Relaxed structures from a DFT study of these cases:
- a 2-atom In cluster on β-Si3N4(10-10) with 4.5 NH2 and 4.5 NH per nm²
- a single In adatom on β-Si3N4(10-10) with 4.5 NH2 and 4.5 NH per nm²
- a 3-atom In cluster on β-Si3N4(10-10) with 4.5 NH2 and 4.5 NH per nm²
- a 4-atom In cluster on β-Si3N4(10-10) with 4.5 NH2 and 4.5 NH per nm²
- a 5-atom In cluster on β-Si3N4(10-10) with 4.5 NH2 and 4.5 NH per nm²
- a 6-atom In cluster on β-Si3N4(10-10) with 4.5 NH2 and 4.5 NH per nm²

They can include metastable forms and reference structures, such as a clean host or a free molecule. Learned potentials proposed many of the starting structures, and made any amorphous part.

A slab (H30In3N54Si36, net moment 1 μB), relaxed in r2SCAN+rVV10 with the first 48 atoms held:
123
Lattice="11.5584 0 0 -1.5723 11.451 0 0 0 27.6" pbc="T T F"
H 10.956 0.417 2
H 8.768 2.326 2
H 6.58 4.234 2
H 4.391 6.142 2
H 2.203 8.051 2
H 0.014 9.96 2
H 4.838 0.961 3.159
H 2.649 2.87 3.159
H 0.461 4.778 3.159
H 9.831 6.686 3.159
H 7.642 8.595 3.159
H 5.454 10.504 3.159
Si 10.872 0.317 3.477
Si 8.683 2.225 3.477
Si 6.495 4.134 3.477
Si 4.306 6.042 3.477
Si 2.118 7.951 3.477
Si -0.071 9.859 3.477
N 5.232 0.477 3.956
N 9.247 0.663 3.975
N 3.044 2.386 3.956
N 7.058 2.571 3.975
N 0.855 4.294 3.956
N 4.87 4.48 3.975
N 10.225 6.203 3.956
N 2.681 6.388 3.975
N 8.037 8.111 3.956
N 0.493 8.297 3.975
N 5.848 10.02 3.956
N 9.863 10.205 3.975
N 0.355 1.511 4.179
N 9.725 3.42 4.179
N 7.536 5.328 4.179
N 5.348 7.237 4.179
N 3.159 9.145 4.179
N 0.971 11.054 4.179
Si 1.998 1.186 4.629
Si -0.19 3.095 4.629
Si 9.18 5.004 4.629
Si 6.991 6.912 4.629
Si 4.803 8.82 4.629
Si 2.614 10.729 4.629
Si 6.138 1.516 4.997
Si 3.95 3.425 4.997
Si 1.761 5.333 4.997
Si -0.427 7.242 4.997
Si 8.943 9.15 4.997
Si 6.754 11.059 4.997
N 7.253 0.596 5.946
N 5.071 2.511 5.948
N 0.687 6.325 5.949
N 10.054 8.233 5.945
N 7.864 10.135 5.941
N 2.877 4.418 5.951
N 2.108 1.269 6.354
N -0.061 3.186 6.357
N 9.304 5.093 6.362
N 7.117 7.006 6.359
N 4.925 8.919 6.356
N 2.721 10.811 6.351
Si 3.237 0.355 7.309
Si 1.06 2.267 7.314
Si 10.441 4.184 7.307
Si 8.253 6.109 7.308
Si 6.051 8.009 7.307
Si 3.855 9.911 7.309
Si 7.379 0.727 7.67
Si 5.188 2.63 7.676
Si 3 4.552 7.678
Si 0.818 6.473 7.676
Si 10.194 8.383 7.67
Si 8.003 10.278 7.66
N 9.023 0.404 8.125
N 4.648 4.223 8.149
N 0.268 8.052 8.142
N 9.637 9.962 8.132
N 6.846 2.317 8.155
N 2.456 6.136 8.157
N 4.145 1.431 8.269
N 1.959 3.347 8.301
N -0.225 5.259 8.305
N 9.162 7.165 8.302
N 6.972 9.068 8.276
N 4.765 10.983 8.277
N 0.165 1.247 8.401
N 9.545 3.143 8.377
N 7.351 5.072 8.392
N 5.159 6.975 8.384
N 2.965 8.881 8.382
N 0.775 10.788 8.394
Si 10.083 1.558 8.832
Si 7.912 3.498 8.805
Si 5.71 5.4 8.811
Si 3.519 7.313 8.853
Si 1.336 9.212 8.871
Si -0.855 11.112 8.86
H 2.177 3.004 9.231
H 0.095 4.842 9.169
H 9.502 6.739 9.152
H 4.165 1.269 9.275
H 7.047 8.837 9.255
H 4.597 10.964 9.278
N 9.838 1.371 10.539
N 7.805 3.398 10.576
N 5.589 5.192 10.573
N 3.496 7.063 10.57
N 1.293 8.925 10.569
N -0.932 10.812 10.553
H 9.344 0.553 10.867
H 8.432 2.635 10.873
H 4.689 5.622 10.85
H 2.558 7.192 10.941
H 8.169 4.24 11.012
H 0.377 9.132 10.953
H 9.714 10.773 10.98
H 6.302 5.726 11.066
H 4.083 7.73 11.064
H 1.964 9.491 11.083
H -0.306 11.359 11.137
H 10.575 1.626 11.182
In 5.655 2.994 11.437
In 5.684 0.253 12.349
In 3.297 1.789 12.527

A slab (H30In3N54Si36, net moment 1 μB), relaxed in r2SCAN+rVV10 with the first 48 atoms held:
123
Lattice="11.5584 0 0 -1.5723 11.451 0 0 0 27.6" pbc="T T F"
H 10.956 0.417 2
H 8.768 2.326 2
H 6.58 4.234 2
H 4.391 6.142 2
H 2.203 8.051 2
H 0.014 9.96 2
H 4.838 0.961 3.159
H 2.649 2.87 3.159
H 0.461 4.778 3.159
H 9.831 6.686 3.159
H 7.642 8.595 3.159
H 5.454 10.504 3.159
Si 10.872 0.317 3.477
Si 8.683 2.225 3.477
Si 6.495 4.134 3.477
Si 4.306 6.042 3.477
Si 2.118 7.951 3.477
Si -0.071 9.859 3.477
N 5.232 0.477 3.956
N 9.247 0.663 3.975
N 3.044 2.386 3.956
N 7.058 2.571 3.975
N 0.855 4.294 3.956
N 4.87 4.48 3.975
N 10.225 6.203 3.956
N 2.681 6.388 3.975
N 8.037 8.111 3.956
N 0.493 8.297 3.975
N 5.848 10.02 3.956
N 9.863 10.205 3.975
N 0.355 1.511 4.179
N 9.725 3.42 4.179
N 7.536 5.328 4.179
N 5.348 7.237 4.179
N 3.159 9.145 4.179
N 0.971 11.054 4.179
Si 1.998 1.186 4.629
Si -0.19 3.095 4.629
Si 9.18 5.004 4.629
Si 6.991 6.912 4.629
Si 4.803 8.82 4.629
Si 2.614 10.729 4.629
Si 6.138 1.516 4.997
Si 3.95 3.425 4.997
Si 1.761 5.333 4.997
Si -0.427 7.242 4.997
Si 8.943 9.15 4.997
Si 6.754 11.059 4.997
N 5.063 2.498 5.946
N 2.87 4.411 5.948
N 0.683 6.32 5.949
N 10.056 8.232 5.937
N 7.875 10.142 5.94
N 7.257 0.593 5.951
N 2.101 1.266 6.352
N -0.085 3.173 6.352
N 9.3 5.101 6.357
N 7.132 7.04 6.369
N 4.917 8.923 6.364
N 2.718 10.818 6.355
Si 3.219 0.348 7.309
Si 1.031 2.245 7.309
Si 10.407 4.152 7.308
Si 8.207 6.056 7.302
Si 6.018 7.974 7.307
Si 3.829 9.897 7.314
Si 10.192 8.372 7.648
Si 7.384 0.742 7.68
Si 5.178 2.633 7.676
Si 2.985 4.543 7.678
Si 0.811 6.447 7.677
Si 8.006 10.311 7.653
N 4.617 4.206 8.135
N 0.244 8.025 8.136
N 9.618 9.925 8.127
N 9.021 0.406 8.158
N 6.811 2.3 8.159
N 2.436 6.123 8.167
N 4.155 1.4 8.286
N 1.933 3.334 8.28
N 7.312 5.03 8.348
N -0.273 5.26 8.297
N 9.135 7.142 8.337
N 6.933 9.082 8.344
N 4.798 10.932 8.305
N 0.148 1.204 8.367
N 9.505 3.128 8.354
N 5.134 6.941 8.361
N 2.941 8.867 8.382
N 0.761 10.768 8.384
H 6.203 9.63 8.82
Si 10.096 1.59 8.912
Si 7.889 3.464 8.87
Si 5.687 5.355 8.866
H 9.745 6.53 8.889
Si 3.512 7.29 8.886
Si 1.309 9.185 8.867
Si -0.873 11.091 8.863
H -0.104 4.95 9.247
H 4.393 11.137 9.209
H 3.909 1.45 9.264
H 1.846 3.229 9.282
In 7.948 8.066 10.234
N 5.617 5.017 10.543
N 1.24 8.84 10.541
N -1.019 10.865 10.542
N 10.152 1.569 10.605
N 7.872 3.221 10.561
N 3.533 7.036 10.575
H 4.687 5.139 10.928
H 9.952 10.132 10.937
H 10.736 0.849 11.01
H 6.97 3.426 10.978
H 0.329 8.687 10.957
H 9.287 1.712 11.103
H 8.582 3.735 11.073
H 6.265 5.559 11.114
H 2.678 7.28 11.055
H 4.341 7.378 11.083
H 1.829 9.361 11.177
H -0.28 11.127 11.175
In 9.438 6.813 12.346
In 7.325 8.663 12.942

A slab (H30In3N54Si36, net moment 1 μB), relaxed in r2SCAN+rVV10 with the first 48 atoms held:
123
Lattice="11.5584 0 0 -1.5723 11.451 0 0 0 27.6" pbc="T T F"
H 10.956 0.417 2
H 8.768 2.326 2
H 6.58 4.234 2
H 4.391 6.142 2
H 2.203 8.051 2
H 0.014 9.96 2
H 4.838 0.961 3.159
H 2.649 2.87 3.159
H 0.461 4.778 3.159
H 9.831 6.686 3.159
H 7.642 8.595 3.159
H 5.454 10.504 3.159
Si 10.872 0.317 3.477
Si 8.683 2.225 3.477
Si 6.495 4.134 3.477
Si 4.306 6.042 3.477
Si 2.118 7.951 3.477
Si -0.071 9.859 3.477
N 5.232 0.477 3.956
N 9.247 0.663 3.975
N 3.044 2.386 3.956
N 7.058 2.571 3.975
N 0.855 4.294 3.956
N 4.87 4.48 3.975
N 10.225 6.203 3.956
N 2.681 6.388 3.975
N 8.037 8.111 3.956
N 0.493 8.297 3.975
N 5.848 10.02 3.956
N 9.863 10.205 3.975
N 0.355 1.511 4.179
N 9.725 3.42 4.179
N 7.536 5.328 4.179
N 5.348 7.237 4.179
N 3.159 9.145 4.179
N 0.971 11.054 4.179
Si 1.998 1.186 4.629
Si -0.19 3.095 4.629
Si 9.18 5.004 4.629
Si 6.991 6.912 4.629
Si 4.803 8.82 4.629
Si 2.614 10.729 4.629
Si 6.138 1.516 4.997
Si 3.95 3.425 4.997
Si 1.761 5.333 4.997
Si -0.427 7.242 4.997
Si 8.943 9.15 4.997
Si 6.754 11.059 4.997
N 7.253 0.604 5.938
N 5.073 2.507 5.941
N 2.874 4.406 5.945
N 0.684 6.315 5.946
N 10.053 8.23 5.948
N 7.865 10.136 5.946
N 2.118 1.288 6.366
N -0.086 3.18 6.356
N 9.283 5.08 6.353
N 7.101 6.997 6.35
N 4.923 8.917 6.358
N 2.757 10.856 6.371
Si 3.222 0.343 7.314
Si 1.027 2.26 7.313
Si 10.4 4.16 7.312
Si 8.218 6.069 7.305
Si 6.034 7.971 7.309
Si 3.838 9.878 7.307
Si 7.392 0.755 7.651
Si 5.212 2.676 7.655
Si 2.995 4.557 7.669
Si 0.799 6.452 7.675
Si 10.172 8.363 7.678
Si 7.993 10.263 7.672
N 9.001 0.388 8.126
N 6.829 2.314 8.146
N 4.629 4.223 8.13
N 2.434 6.118 8.149
N 0.246 8.027 8.138
N 9.62 9.942 8.162
N 1.99 3.298 8.306
N -0.224 5.218 8.286
N 9.121 7.153 8.279
N 6.913 9.078 8.294
N 4.762 10.972 8.334
N 0.142 1.231 8.384
N 4.138 1.452 8.351
N 9.52 3.121 8.383
N 7.321 5.037 8.355
N 5.138 6.945 8.363
N 2.948 8.847 8.357
N 0.765 10.761 8.37
H 3.405 2.005 8.819
Si 10.065 1.542 8.853
Si 7.905 3.498 8.902
Si 5.706 5.378 8.869
Si 3.515 7.274 8.87
Si 1.321 9.173 8.872
H 5.368 10.365 8.894
Si -0.861 11.104 8.882
H 1.572 3.515 9.201
H -0.459 5.249 9.269
H 9.095 6.996 9.277
H 7.063 8.79 9.254
In 5.195 0.484 10.27
N 9.953 1.198 10.524
N 5.685 5.088 10.545
N 1.263 8.831 10.547
N 7.959 3.456 10.603
N 3.485 6.984 10.557
N -0.841 10.837 10.571
H 9.114 0.796 10.93
H 0.341 8.953 10.948
H 8.651 2.828 10.982
H 4.822 5.316 11.022
H 2.575 7.18 10.961
H 7.086 3.342 11.101
H 6.489 5.376 11.083
H 4.172 7.518 11.084
H 1.931 9.353 11.115
H 9.858 11.024 11.066
H -0.041 11.18 11.089
H 10.55 1.623 11.216
In 5.238 10.384 12.121
In 4.786 0.721 13.071

A slab (H30In3N54Si36, net moment 1 μB), relaxed in PBEsol with the first 48 atoms held:
123
Lattice="11.5584 0 0 -1.5723 11.451 0 0 0 27.6" pbc="T T F"
H 10.956 0.417 2
H 8.768 2.326 2
H 6.58 4.234 2
H 4.391 6.142 2
H 2.203 8.051 2
H 0.014 9.96 2
H 4.838 0.961 3.159
H 2.649 2.87 3.159
H 0.461 4.778 3.159
H 9.831 6.686 3.159
H 7.642 8.595 3.159
H 5.454 10.504 3.159
Si 10.872 0.317 3.477
Si 8.683 2.225 3.477
Si 6.495 4.134 3.477
Si 4.306 6.042 3.477
Si 2.118 7.951 3.477
Si -0.071 9.859 3.477
N 5.232 0.477 3.956
N 9.247 0.663 3.975
N 3.044 2.386 3.956
N 7.058 2.571 3.975
N 0.855 4.294 3.956
N 4.87 4.48 3.975
N 10.225 6.203 3.956
N 2.681 6.388 3.975
N 8.037 8.111 3.956
N 0.493 8.297 3.975
N 5.848 10.02 3.956
N 9.863 10.205 3.975
N 0.355 1.511 4.179
N 9.725 3.42 4.179
N 7.536 5.328 4.179
N 5.348 7.237 4.179
N 3.159 9.145 4.179
N 0.971 11.054 4.179
Si 1.998 1.186 4.629
Si -0.19 3.095 4.629
Si 9.18 5.004 4.629
Si 6.991 6.912 4.629
Si 4.803 8.82 4.629
Si 2.614 10.729 4.629
Si 6.138 1.516 4.997
Si 3.95 3.425 4.997
Si 1.761 5.333 4.997
Si -0.427 7.242 4.997
Si 8.943 9.15 4.997
Si 6.754 11.059 4.997
N 7.869 10.14 5.948
N 7.255 0.599 5.952
N 5.075 2.516 5.956
N 2.882 4.425 5.957
N 0.693 6.333 5.955
N 10.063 8.243 5.951
N 2.109 1.267 6.361
N -0.057 3.186 6.364
N 9.306 5.094 6.369
N 7.119 7.004 6.366
N 4.928 8.917 6.361
N 2.722 10.809 6.356
Si 3.247 0.362 7.32
Si 1.07 2.275 7.327
Si 10.451 4.194 7.319
Si 8.264 6.121 7.324
Si 6.063 8.018 7.318
Si 3.866 9.92 7.32
Si 7.388 0.736 7.68
Si 5.197 2.637 7.688
Si 3.007 4.56 7.688
Si 0.825 6.482 7.687
Si 10.201 8.391 7.683
Si 8.013 10.287 7.672
N 9.036 0.416 8.135
N 9.651 9.974 8.148
N 6.858 2.332 8.16
N 4.658 4.234 8.155
N 2.467 6.146 8.168
N 0.279 8.062 8.157
N 4.145 1.444 8.295
N 1.957 3.361 8.332
N -0.217 5.266 8.338
N 9.182 7.164 8.333
N 6.989 9.07 8.296
N 4.774 10.992 8.298
N 0.178 1.259 8.43
N 9.559 3.157 8.404
N 7.364 5.087 8.422
N 5.173 6.986 8.41
N 2.977 8.89 8.4
N 0.786 10.796 8.414
Si 7.922 3.509 8.834
Si 5.718 5.407 8.843
Si 10.092 1.568 8.861
Si 3.531 7.322 8.877
Si 1.348 9.22 8.899
Si -0.842 11.122 8.893
H 0.209 4.77 9.125
H 9.62 6.664 9.11
H 2.244 2.962 9.231
H 4.198 1.259 9.31
H 7.084 8.816 9.277
H 4.608 10.971 9.312
N 9.825 1.376 10.572
N 7.808 3.391 10.606
N 5.562 5.193 10.606
N 3.502 7.077 10.604
N 1.307 8.938 10.607
N -0.903 10.823 10.596
H 9.303 0.557 10.892
H 8.455 2.612 10.885
H 4.649 5.66 10.861
H 2.549 7.269 10.955
H 0.372 9.176 10.968
H 9.729 10.813 11.023
H 8.173 4.237 11.058
H 6.284 5.711 11.12
H 4.106 7.757 11.082
H 1.97 9.55 11.104
H 10.562 1.626 11.234
H -0.269 11.399 11.165
In 5.638 2.971 11.421
In 5.947 0.241 12.355
In 3.455 1.567 12.64

A slab (H30In3N54Si36, net moment 1 μB), relaxed in rev-vdW-DF2 with the first 48 atoms held:
123
Lattice="11.5584 0 0 -1.5723 11.451 0 0 0 27.6" pbc="T T F"
H 10.956 0.417 2
H 8.768 2.326 2
H 6.58 4.234 2
H 4.391 6.142 2
H 2.203 8.051 2
H 0.014 9.96 2
H 4.838 0.961 3.159
H 2.649 2.87 3.159
H 0.461 4.778 3.159
H 9.831 6.686 3.159
H 7.642 8.595 3.159
H 5.454 10.504 3.159
Si 10.872 0.317 3.477
Si 8.683 2.225 3.477
Si 6.495 4.134 3.477
Si 4.306 6.042 3.477
Si 2.118 7.951 3.477
Si -0.071 9.859 3.477
N 5.232 0.477 3.956
N 9.247 0.663 3.975
N 3.044 2.386 3.956
N 7.058 2.571 3.975
N 0.855 4.294 3.956
N 4.87 4.48 3.975
N 10.225 6.203 3.956
N 2.681 6.388 3.975
N 8.037 8.111 3.956
N 0.493 8.297 3.975
N 5.848 10.02 3.956
N 9.863 10.205 3.975
N 0.355 1.511 4.179
N 9.725 3.42 4.179
N 7.536 5.328 4.179
N 5.348 7.237 4.179
N 3.159 9.145 4.179
N 0.971 11.054 4.179
Si 1.998 1.186 4.629
Si -0.19 3.095 4.629
Si 9.18 5.004 4.629
Si 6.991 6.912 4.629
Si 4.803 8.82 4.629
Si 2.614 10.729 4.629
Si 6.138 1.516 4.997
Si 3.95 3.425 4.997
Si 1.761 5.333 4.997
Si -0.427 7.242 4.997
Si 8.943 9.15 4.997
Si 6.754 11.059 4.997
N 7.258 0.602 5.957
N 5.076 2.516 5.96
N 2.881 4.422 5.961
N 0.691 6.33 5.959
N 10.058 8.236 5.955
N 7.868 10.138 5.952
N 2.106 1.268 6.365
N -0.063 3.184 6.367
N 9.302 5.093 6.372
N 7.115 7.007 6.37
N 4.918 8.914 6.365
N 2.719 10.81 6.361
Si 3.246 0.367 7.33
Si 1.069 2.279 7.335
Si 10.45 4.196 7.327
Si 8.261 6.12 7.33
Si 6.059 8.02 7.327
Si 3.864 9.922 7.329
Si 7.391 0.743 7.688
Si 5.203 2.646 7.695
Si 3.015 4.568 7.696
Si 0.832 6.488 7.694
Si 10.209 8.398 7.686
Si 8.015 10.292 7.678
N 9.041 0.424 8.144
N 9.657 9.983 8.146
N 6.864 2.338 8.178
N 4.667 4.244 8.168
N 2.475 6.156 8.176
N 0.288 8.074 8.159
N 4.156 1.446 8.301
N 1.969 3.362 8.329
N -0.214 5.273 8.331
N 9.174 7.181 8.323
N 6.978 9.084 8.302
N 4.775 10.996 8.305
N 9.565 3.165 8.427
N 7.37 5.097 8.447
N 5.176 6.999 8.437
N 2.983 8.905 8.432
N 0.793 10.811 8.444
N 0.184 1.27 8.454
Si 10.096 1.575 8.881
Si 7.927 3.517 8.861
Si 5.723 5.417 8.868
Si 3.532 7.33 8.902
Si 1.349 9.229 8.92
Si -0.843 11.127 8.908
H 0.087 4.864 9.216
H 9.454 6.793 9.223
H 4.183 1.27 9.314
H 2.18 3.018 9.269
H 6.945 8.935 9.309
H 4.604 10.973 9.316
N 9.83 1.369 10.594
N 7.812 3.397 10.636
N 5.577 5.19 10.632
N 3.486 7.067 10.629
N 1.287 8.925 10.627
N -0.945 10.802 10.608
H 9.326 0.539 10.91
H 8.46 2.635 10.928
H 4.668 5.632 10.905
H 2.534 7.221 10.986
H 0.352 9.136 10.992
H 9.681 10.734 11.011
H 8.155 4.252 11.089
H 6.298 5.71 11.146
H 4.082 7.735 11.131
H 1.945 9.517 11.15
H -0.349 11.377 11.214
H 10.569 1.615 11.253
In 5.624 2.938 11.51
In 5.965 0.133 12.413
In 3.416 1.502 12.755

A slab (H30In3N54Si36, net moment 1 μB), relaxed in PBEsol with the first 48 atoms held:
123
Lattice="11.5584 0 0 -1.5723 11.451 0 0 0 27.6" pbc="T T F"
H 10.956 0.417 2
H 8.768 2.326 2
H 6.58 4.234 2
H 4.391 6.142 2
H 2.203 8.051 2
H 0.014 9.96 2
H 4.838 0.961 3.159
H 2.649 2.87 3.159
H 0.461 4.778 3.159
H 9.831 6.686 3.159
H 7.642 8.595 3.159
H 5.454 10.504 3.159
Si 10.872 0.317 3.477
Si 8.683 2.225 3.477
Si 6.495 4.134 3.477
Si 4.306 6.042 3.477
Si 2.118 7.951 3.477
Si -0.071 9.859 3.477
N 5.232 0.477 3.956
N 9.247 0.663 3.975
N 3.044 2.386 3.956
N 7.058 2.571 3.975
N 0.855 4.294 3.956
N 4.87 4.48 3.975
N 10.225 6.203 3.956
N 2.681 6.388 3.975
N 8.037 8.111 3.956
N 0.493 8.297 3.975
N 5.848 10.02 3.956
N 9.863 10.205 3.975
N 0.355 1.511 4.179
N 9.725 3.42 4.179
N 7.536 5.328 4.179
N 5.348 7.237 4.179
N 3.159 9.145 4.179
N 0.971 11.054 4.179
Si 1.998 1.186 4.629
Si -0.19 3.095 4.629
Si 9.18 5.004 4.629
Si 6.991 6.912 4.629
Si 4.803 8.82 4.629
Si 2.614 10.729 4.629
Si 6.138 1.516 4.997
Si 3.95 3.425 4.997
Si 1.761 5.333 4.997
Si -0.427 7.242 4.997
Si 8.943 9.15 4.997
Si 6.754 11.059 4.997
N 10.061 8.237 5.94
N 7.878 10.145 5.945
N 7.258 0.596 5.958
N 5.065 2.502 5.955
N 2.873 4.414 5.955
N 0.685 6.322 5.955
N 2.103 1.264 6.359
N -0.078 3.177 6.359
N 9.307 5.106 6.363
N 7.137 7.047 6.373
N 4.919 8.927 6.37
N 2.717 10.817 6.363
Si 3.225 0.354 7.325
Si 1.04 2.253 7.323
Si 10.417 4.162 7.321
Si 8.217 6.069 7.312
Si 6.03 7.988 7.32
Si 3.837 9.906 7.328
Si 7.397 0.752 7.691
Si 5.19 2.645 7.69
Si 2.996 4.554 7.69
Si 0.822 6.46 7.684
Si 10.202 8.384 7.655
Si 8.016 10.32 7.663
N 0.259 8.041 8.14
N 9.633 9.939 8.135
N 9.037 0.422 8.163
N 6.824 2.312 8.179
N 4.63 4.22 8.157
N 2.448 6.138 8.176
N 4.167 1.407 8.304
N 1.933 3.351 8.3
N -0.278 5.284 8.324
N 4.82 10.931 8.329
N 0.165 1.22 8.404
N 9.519 3.144 8.383
N 7.323 5.044 8.367
N 5.144 6.957 8.383
N 9.16 7.142 8.353
N 2.954 8.885 8.419
N 6.944 9.092 8.366
N 0.776 10.786 8.432
H 9.825 6.492 8.83
H 6.192 9.663 8.819
Si 10.106 1.602 8.944
Si 7.901 3.479 8.902
Si 5.701 5.374 8.898
Si 3.522 7.301 8.913
Si 1.315 9.195 8.9
Si -0.868 11.102 8.901
H 4.403 11.142 9.237
H 3.958 1.415 9.301
H 1.905 3.19 9.306
H -0.059 4.929 9.259
In 7.988 8.038 10.236
N 10.134 1.581 10.64
N 7.863 3.256 10.603
N 5.631 5.052 10.587
N 3.524 7.03 10.609
N 1.221 8.82 10.578
N -1.074 10.866 10.581
H 9.934 10.062 10.931
H 10.673 0.805 11.04
H 6.938 3.512 10.977
H 4.689 5.236 10.955
H 2.64 7.32 11.044
H 0.29 8.617 10.96
H 9.246 1.78 11.11
H 8.564 3.816 11.105
H 6.294 5.63 11.132
H 4.319 7.431 11.12
H 1.753 9.386 11.239
H -0.351 11.137 11.245
In 9.448 6.805 12.387
In 7.313 8.645 12.937

A slab (H30In3N54Si36, net moment 1 μB), relaxed in rev-vdW-DF2 with the first 48 atoms held:
123
Lattice="11.5584 0 0 -1.5723 11.451 0 0 0 27.6" pbc="T T F"
H 10.956 0.417 2
H 8.768 2.326 2
H 6.58 4.234 2
H 4.391 6.142 2
H 2.203 8.051 2
H 0.014 9.96 2
H 4.838 0.961 3.159
H 2.649 2.87 3.159
H 0.461 4.778 3.159
H 9.831 6.686 3.159
H 7.642 8.595 3.159
H 5.454 10.504 3.159
Si 10.872 0.317 3.477
Si 8.683 2.225 3.477
Si 6.495 4.134 3.477
Si 4.306 6.042 3.477
Si 2.118 7.951 3.477
Si -0.071 9.859 3.477
N 5.232 0.477 3.956
N 9.247 0.663 3.975
N 3.044 2.386 3.956
N 7.058 2.571 3.975
N 0.855 4.294 3.956
N 4.87 4.48 3.975
N 10.225 6.203 3.956
N 2.681 6.388 3.975
N 8.037 8.111 3.956
N 0.493 8.297 3.975
N 5.848 10.02 3.956
N 9.863 10.205 3.975
N 0.355 1.511 4.179
N 9.725 3.42 4.179
N 7.536 5.328 4.179
N 5.348 7.237 4.179
N 3.159 9.145 4.179
N 0.971 11.054 4.179
Si 1.998 1.186 4.629
Si -0.19 3.095 4.629
Si 9.18 5.004 4.629
Si 6.991 6.912 4.629
Si 4.803 8.82 4.629
Si 2.614 10.729 4.629
Si 6.138 1.516 4.997
Si 3.95 3.425 4.997
Si 1.761 5.333 4.997
Si -0.427 7.242 4.997
Si 8.943 9.15 4.997
Si 6.754 11.059 4.997
N 10.059 8.235 5.946
N 7.878 10.145 5.949
N 7.258 0.595 5.961
N 5.064 2.5 5.957
N 2.871 4.413 5.958
N 0.684 6.321 5.959
N 2.101 1.266 6.363
N -0.085 3.173 6.363
N 9.299 5.099 6.368
N 7.132 7.041 6.379
N 4.915 8.922 6.375
N 2.717 10.817 6.366
Si 3.225 0.356 7.331
Si 1.038 2.253 7.331
Si 10.413 4.159 7.33
Si 8.215 6.067 7.324
Si 6.028 7.986 7.33
Si 3.836 9.905 7.335
Si 7.396 0.755 7.697
Si 5.19 2.647 7.693
Si 2.997 4.557 7.696
Si 0.823 6.461 7.693
Si 10.202 8.384 7.665
Si 8.017 10.323 7.671
N 9.636 9.944 8.144
N 9.038 0.426 8.173
N 6.827 2.319 8.176
N 4.634 4.226 8.154
N 2.453 6.142 8.183
N 0.261 8.043 8.153
N 4.165 1.411 8.311
N 1.94 3.348 8.306
N -0.267 5.274 8.327
N 4.809 10.942 8.334
N 0.165 1.224 8.42
N 9.521 3.147 8.407
N 7.328 5.048 8.396
N 5.149 6.96 8.409
N 9.15 7.15 8.365
N 2.956 8.887 8.433
N 6.941 9.098 8.37
N 0.777 10.788 8.437
H 6.199 9.655 8.841
Si 7.899 3.477 8.92
Si 5.7 5.371 8.915
H 9.78 6.52 8.896
Si 3.524 7.303 8.933
Si 1.318 9.199 8.916
Si -0.863 11.105 8.914
Si 10.107 1.603 8.966
H 4.392 11.154 9.242
H 3.924 1.452 9.3
H 1.86 3.232 9.316
H -0.086 4.952 9.28
In 7.955 8.064 10.317
N 7.853 3.216 10.619
N 5.609 5.021 10.601
N 3.517 7.026 10.632
N 1.224 8.834 10.597
N -1.042 10.867 10.599
N 10.142 1.564 10.668
H 6.928 3.428 11.009
H 4.664 5.162 10.97
H 0.299 8.647 10.993
H 9.955 10.086 10.969
H 10.714 0.818 11.072
H 8.549 3.752 11.149
H 2.634 7.285 11.08
H 9.258 1.716 11.154
H 6.254 5.577 11.18
H 4.307 7.411 11.157
H -0.307 11.137 11.248
H 1.776 9.386 11.254
In 9.536 6.705 12.384
In 7.411 8.628 13.105
